A defect pair of substitutional Si on the Al site and substitutional Mg on the Al site in θ-alumina (minimum-energy configuration at every charge state) was studied in DD-r2SCAN (remark: the supercell may bias an open shell's anisotropy; not checked against measurements), where its strain derivative of the defect formation energy, dE_f/dε, for biaxial tension in the (001) plane, q = +1, E_F at the VBM equals -112 meV/% and its strain derivative of the defect formation energy under uniaxial tension along [100], charge state +1, Fermi level at the VBM equals -37 meV/%.
Within r2SCAN, a defect pair of a vacant O site and substitutional Ca on the Ga site in beta-gallium oxide (minimum-energy configuration at every charge state) (remark: the supercell may bias an open shell's anisotropy; not checked against measurements) is found to have a strain derivative of the defect formation energy, dE_f/dε, for biaxial tension in the (001) plane, q = +2, E_F at the VBM of -75 meV/% and a strain derivative of the defect formation energy under uniaxial tension along [100], charge state +2, Fermi level at the VBM of 34 meV/%.
A defect pair of substitutional Sc on the Mg site and substitutional F on the O site in rock-salt magnesium oxide (minimum-energy configuration at every charge state) was studied in r2SCAN (remark: the spin is unsure; the supercell may bias an open shell's anisotropy; not checked against measurements), where its (dE_f/dε_∥)_min over orientations, (001) biaxial strain, tension positive, q = 0 equals -228 meV/%, its max. slope of formation energy vs. (001) biaxial tensile strain across orientational variants of the defect, charge 0 equals -168 meV/%, its minimum ∂E_form/∂ε over orientations, uniaxial tension along [110] with lateral relaxation, charge state 0 equals -136 meV/% and its strain derivative of the defect formation energy for uniaxial stress along [110] (tensile strain positive), charge state 0, maximum over defect orientations equals -47 meV/%.
Within r2SCAN, Al on Zr's site next to F on O's site in HfZrO4 in Pc (an ordered alloy, in its lowest form at each charge) (remark: the supercell may bias an open shell's anisotropy; not checked against measurements) is found to have a strain derivative of the defect formation energy, dE_f/dε, for biaxial tension in the (001) plane, q = -1, E_F at the VBM of 28 meV/% and a strain derivative of the defect formation energy under uniaxial tension along [100], charge state -1, Fermi level at the VBM of 10 meV/%.
Si on Hf's site next to a vacancy of O in HfSiO4 in I41/amd (in its lowest form at each charge) was studied in r2SCAN (remark: the supercell may bias an open shell's anisotropy; not checked against measurements), where its strain derivative of the defect formation energy, dE_f/dε, for biaxial tension in the (001) plane, q = -1, E_F at the VBM equals 39 meV/%, its strain sensitivity of the defect formation energy under [100] uniaxial tensile stress, signed minimum over orientations (q = -1, Fermi level at VBM) equals -12 meV/% and its max ∂E_form/∂ε for [100] uniaxial stress, tension positive, maximum taken over orientations, charge state q = -1, ε_F = VBM equals 49 meV/%.
Within HSE06, a defect pair of substitutional Y on the La site and substitutional Y on the La site in hexagonal lanthanum oxide in P3̄m1 (minimum-energy configuration at every charge state) (remark: the supercell may bias an open shell's anisotropy; not checked against measurements) is found to have a strain derivative of the defect formation energy, dE_f/dε, for biaxial tension in the (001) plane, q = -1, E_F at the VBM of 63 meV/%, a strain sensitivity of the defect formation energy under [100] uniaxial tensile stress, signed minimum over orientations (q = -1, Fermi level at VBM) of 2 meV/% and a max ∂E_form/∂ε for [100] uniaxial stress, tension positive, maximum taken over orientations, charge state q = -1, ε_F = VBM of 23 meV/%.
Within DD-r2SCAN, a defect pair of substitutional Ti on the Hf site and substitutional Sr on the Hf site in m-hafnium oxide (minimum-energy configuration at every charge state) (remark: the pair may not be bound; the supercell may bias an open shell's anisotropy; not checked against measurements) is found to have a strain derivative of the defect formation energy, dE_f/dε, for biaxial tension in the (001) plane, q = -3, E_F at the VBM of -300 meV/% and a strain derivative of the defect formation energy under uniaxial tension along [100], charge state -3, Fermi level at the VBM of -218 meV/%.
Substitutional Re on the Sn site in rutile tin dioxide (minimum-energy configuration at every charge state) was studied in DD-r2SCAN (remark: the supercell may bias an open shell's anisotropy; not checked against measurements), where its slope of the defect formation energy versus biaxial strain in the (001) plane (tensile positive) for charge state 0 equals 38 meV/% and its formation energy change per unit tensile strain under [100] uniaxial stress, defect charge 0 equals 7 meV/%.